Computed values

r2SCAN meta-GGA predicts that Ag4 Ca1 O3 (space group No. 2) has a computed band gap Eg of 0.00 eV.
HSE06 hybrid DFT predicts that Ca2SnI3 (space group P-3m1) has a computed smallest valence-to-conduction band separation at the same k-point of 1.56 eV and a bandgap calculated with spin–orbit coupling (SOC) of 1.01 eV.
r2SCAN meta-GGA gives C1 Co1 Y1 (space group No. 63) a net magnetization of 0.00 μ_B/atom.
r2SCAN meta-GGA predicts that the (110) surface plane of Ga1 Mg2 N4 Sb1 (space group No. 31) has a surface energy σ of 1.44 J/m^2.
r²SCAN+rVV10 predicts that Ni2 S2 Te1 (space group No. 60) has a density of 6.33 g/cm³, a formation energy ΔEcp relative to the most competing phases of 161 meV/atom, a cohesive energy per atom of 3.96 eV atom⁻¹ and a density of states at the Fermi energy of 0.51 per eV per atom.
r2SCAN meta-GGA predicts that Fe12Pd4N3 (space group Pmm2) has a max. atomic moment of 3.20 μ_B, a Js of 1.85 T, an absolute value of the spin polarization at EF of 62 % and a min(E_non-FM) − EFM of 21 meV per magnetic atom.
r²SCAN+U predicts that the (130) surface of Ti2TaO6 (space group C2/m) has a surface energy σ of 1.16 J/m^2.
r2SCAN meta-GGA predicts that the (10-11) surface of Ti2Nb7MoTe16 (space group P-6m2) has a surface energy σ of 0.64 J/m^2.
r2SCAN meta-GGA predicts that the (10-2) surface of MoCo (space group P21/m) has a surface energy σ of 2.63 J/m^2.
r²SCAN+rVV10 predicts that Ca1 Li1 Sb1 (space group No. 62) has a formation energy from the elements of -1.11 eV atom⁻¹.
r2SCAN meta-GGA gives the (101) surface plane of Cs2 O4 Pb1 Zn1 (space group No. 82) (remark: may be polar) a surface energy σ of 0.47 J/m^2.
r²SCAN+U predicts that F4 Fe1 Li2 (space group No. 47) has a formation energy from the elements of -2.77 eV atom⁻¹.
r²SCAN+U gives Ti2Ge2O5 (space group P-4m2) an average volume per atom of 13.1 Å³ per atom.
r²SCAN+rVV10 gives YSnVS5 (space group P21/m) a density of 4.22 g/cm³, a formation energy ΔEcp relative to the most competing phases of 119 meV/atom, a cohesive energy per atom of 4.74 eV atom⁻¹ and a density of states at the Fermi energy of 0.23 per eV per atom.
r2SCAN meta-GGA gives Ce3 Pr1 (space group No. 221) (remark: 4f moments left out; the magnetic order is undecided) a max. atomic moment of 1.00 μ_B, a Js of 0.10 T, an absolute value of the spin polarization at EF of 17 % and a min(E_non-FM) − EFM of -15 meV per magnetic atom.
r2SCAN meta-GGA predicts that Co1 Fe3 (space group No. 123) has an average volume per atom of 11.5 Å³ per atom.